Computed values

Within r2SCAN+rVV10, a C atom (in CH3; bonded to 3 H, and to Ru of the surface; one of 2 alike) of reacted GaMe3 (split into CH3Ga (on Ru) and 2 × CH3 (on Ru)) on (2×2)-O/Ru(0001) (0.25 ML, hcp hollow) (coverage 0.99 per nm²) (remark: other products may be lower) is found to have a bond length d(C-H) of 1.09 angstrom, a d(C–Ru_surf) of 2.14 angstrom and a height relative to the topmost heavy atom of the surface before adsorption of 1.0 angstrom.